Formula; Symmetry; Method; Volume [Å³ per atom]
GeSi9; R3m; DFT (r2SCAN); 20.4